{"formula": "Y4CdAuZn2", "sg": "No. 25", "case": "1 + 1 superlattice", "xc": "LDA", "density of states within about 0.4 eV of the Fermi level [states/eV per atom]": 0.861}
{"formula": "Ti4Ni3Pt3", "sg": "No. 12", "case": "2 + 2 superlattice", "xc": "PBEsol", "density of states within about 0.4 eV of the Fermi level [states/eV per atom]": 0.768}